Calculated properties

crystal & space group & system & theory & remark & result & measured \\
\hline
PrAgAl$_{2}$(01-18) & #166 & - & DFT (r2SCAN) & - & γ$_{surf}$ 1.2 J/m^2 & - \\
In$_{7}$Te & #225 & - & r²SCAN+rVV10 & - & average volume per atom 27 Å^3/atom & - \\
MgCdZn2S4 & I-42m & - & r²SCANh & - & high-frequency dielectric constant ε$_{∞}$ 4.77; lowest zone-centre optical mode frequency 78 cm-1; top of the phonon spectrum at Γ with the LO–TO correction applied 404 cm-1 & - \\
Cr$_{2}$C & #58 & - & DFT (r2SCAN) & - & modulus of rigidity (G) 107 GPa; tensile modulus 250 GPa & - \\
Sc$_{2}$HgN & #194 & - & DFT (r2SCAN) & - & modulus of rigidity (G) 60 GPa; tensile modulus 154 GPa & - \\
HfZr$_{4}$C$_{4}$ & #87 & - & DFT (r2SCAN) & - & calculated band gap 0.0 eV & - \\
ZrNbC2 & R-3m & - & G0W0@r²SCAN & - & reduction in band dispersion at E$_{F}$ by G₀W₀ corrections to r²SCAN -1 %; G0W0 occupied bandwidth (r2SCAN starting point) 6.75 eV; Fermi-level renormalisation factor Z from single-shot GW on r²SCAN 0.743 & - \\
CaNiIn$_{4}$ & #63 & - & anisotropic Eliashberg theory in r²SCAN & - & superconducting transition temperature from anisotropic Eliashberg theory in r2SCAN, including any correction for spin-orbit coupling 0.0 K & - \\
Tl$_{2}$Se$_{5}$ & #12 & - & HSEsol & - & ΔH$_{f}$ -0.2 eV per atom & - \\
Ca$_{6}$Rh$_{2}$In & #71 & - & DFT (r2SCAN) & - & ΔH$_{f}$ -0.4 eV per atom & - \\
TaMo3 & Immm & (114) surface & DFT (r2SCAN) & - & γ$_{surf}$ 3.3 J/m^2 & - \\
chalcopyrite MgSnAs$_{2}$ & #122 & - & Boltzmann equation in r²SCAN & - & ratio of coherence conductivity κ$_{c}$ to total lattice thermal conductivity κ$_{L}$ at 300 K (BTE with the r2SCAN functional) 1.00 %; ratio of largest to smallest principal lattice thermal conductivity at 300 K from the phonon Boltzmann equation at the r²SCAN level 1.06; lowest directional κ$_{L}$ at 300 K (r2SCAN, phonon BTE) 13.70 W m-1 K-1; mean phonon Γ/ω at 300 K (r2SCAN BTE) 0.70 %; average κ$_{L}$ (r2SCAN, 300 K) 14.0 W m-1 K-1 & - \\
LuWN2 & Pnma & (101) surface & r²SCAN+rVV10 & - & γ$_{surf}$ 2.6 J/m^2 & - \\
Bi4Te2Se & P-3m1 & - & Meep, on r²SCAN+D4 & - & wire-grid PER at 248 nm 17.4 dB; wire-grid transmission for the passed polarisation at 248 nm 46 % & - \\
ZrTi$_{2}$Bi & #131 & - & r²SCAN+rVV10 & - & bandwidth of hyperbolic dispersion 0.00 eV; CIE 1976 a,b chroma 5; lightness index L* 77.2; color coordinate a* 2; b* (yellowness/blueness) 5; smallest eigenvalue of the plasma frequency tensor 2.35 eV & - \\
La$_{3}$ScO$_{6}$ & #148 & - & hybrid DFT (HSE06) & - & calculated E$_{g}$^dir 5.64 eV & - \\
In$_{2}$Si$_{2}$O$_{7}$ & #14 & temperature: 300 & Boltzmann equation in the hybrid HSE06 & - & average κ$_{L}$ at 300 K (HSE06, BTE) 6.21 W m-1 K-1; smallest principal value of the HSE06 BTE lattice thermal conductivity tensor at 300 K 5.33 W m-1 K-1; κ$_{L}$,max/κ$_{L}$,min at 300 K (HSE06, BTE) 1.39; mean frequency-normalised phonon linewidth at 300 K from HSE06 Boltzmann transport 1.72 %; relative weight of the Wigner coherence term in κ$_{lat}$ at 300 K (BTE with the HSE06 hybrid functional) 4.61 % & - \\
Ni$_{2}$SiO$_{4}$ & #227 & temperature: 300 & DFT (PBEsol) & without scattering by spins & maximum directional κ$_{lat}$ at T = 300 K from the phonon BTE with PBEsol force constants 22.00 W m-1 K-1; κ$_{l}$,avg (300 K, isotopically pure, BTE, PBEsol) 22.47 W m-1 K-1; κ$_{L}$ along a at 300 K (PBEsol, phonon BTE) 22.00 W m-1 K-1; κ$_{ph}$,b (300 K, PBEsol BTE) 22.00 W m-1 K-1; c-axis lattice thermal conductivity at 300 K (BTE, PBEsol) 22.00 W m-1 K-1 & - \\
CdCN$_{2}$ & #166 & - & DFT (r2SCAN) & - & high-frequency dielectric constant ε$_{∞}$ 4.14; lowest zone-centre optical mode frequency 195 cm-1; top of the phonon spectrum at Γ with the LO–TO correction applied 2222 cm-1; mean polar phonon frequency 209 cm-1 & - \\
NaBaSbS$_{3}$ & #14 & - & DFT (r2SCAN) & - & modulus of rigidity (G) 17 GPa; tensile modulus 42 GPa & - \\
Mo$_{2}$C & #162 & - & phonons alone in PBEsol, at 300 K & - & electron mean free path λ (300 K) 2.6 nm & - \\
Th$_{3}$In$_{2}$C & #213 & - & DFT (r2SCAN) & - & ΔH$_{f}$ -0.4 eV per atom & - \\
RbMo3Br7 & Cc & - & r²SCAN+U+rVV10 with independent particles and r²SCAN+U+rVV10's gap, at long wavelengths & - & long-wavelength birefringence in the independent-particle approximation 0.033; static refractive index in the independent-particle approximation 2.37 & - \\
Co$_{7}$Ni$_{2}$ & #63 & - & r²SCAN, quasi-harmonic to first order & - & mean linear thermal expansion coefficient at 300 K from r2SCAN 12.3 10⁻⁶/K; mean α$_{L}$ (r²SCAN, 300–1000 K) 13.3 10⁻⁶/K; mode-averaged Grüneisen parameter at 300 K calculated with the r²SCAN functional 2.18; isochoric temperature derivative of pressure at 300 K from r2SCAN 7.96 MPa/K & - \\
Y$_{7}$Rh$_{3}$(10-12) & #186 & - & DFT (r2SCAN) & - & γ$_{surf}$ 1.1 J/m^2 & - \\
TiVO$_{3}$ & #161 & - & r²SCAN+U & - & maximum local magnetic moment 1.96 Bohr magnetons; magnetization 0.00 T; energy by which FM order is favored over the best competing order -58 meV per magnetic atom & - \\
Cr$_{5}$S$_{8}$ & #12 & compare: elements & DFT-LDA & - & DFT-LDA atomic volume 14.15 Å^3/atom; LDA-calculated formation enthalpy ΔH$_{f}$ at 0 K -0.790 eV per atom; largest magnetic moment on any atom from DFT-LDA 1.80 Bohr magnetons & - \\
MgAg$_{5}$ & #189 & - & DFT (r2SCAN) & - & ΔH$_{f}$ -0.1 eV per atom & - \\
AlSb & - & - & DFT (r2SCAN) & - & ΔH$_{f}$ -0.3 eV per atom & formation enthalpy -50.2 kJ/mol, or -0.26 eV/atom (zincblende, 300 K) \\
AgCd2AlS4 & Pmn21 & temperature: 300 & DFT (r2SCAN) & - & r2SCAN Boltzmann-transport lattice thermal conductivity κ$_{l}$ along the best-conducting direction at 300 K 2.06 W m-1 K-1; isotopically pure average lattice thermal conductivity at 300 K (r2SCAN, BTE) 1.88 W m-1 K-1; four-phonon scattering fraction for heat-carrying modes at 300 K from the Boltzmann transport equation with r2SCAN 23.4 %; mean free path above which phonons carry half of the heat at 300 K (Boltzmann transport, r²SCAN) 106.1 nm; r2SCAN phonon thermal conductivity in the a direction at 300 K from Boltzmann transport theory 2.06 W m-1 K-1; r2SCAN lattice thermal conductivity κ$_{L}$ in the b direction at 300 K from the phonon Boltzmann equation 1.72 W m-1 K-1 & - \\
Ba2BiInSe5 & Cmc21 & - & r²SCAN+rVV10 & - & net magnetization 0.0 μB/atom & - \\
BaZnGa(11-23) & #187 & - & DFT (r2SCAN) & - & γ$_{surf}$ 0.7 J/m^2 & - \\